Q: What does DFT-PBEsol give for a single Cu adatom on monolayer WS2 under 3% of biaxial tension (remark: the same calculation in r2SCAN+rVV10 missed its lab check on metal adatoms)?
A: The adsorption energy from the free atom (negative if bound) is -1.577 eV.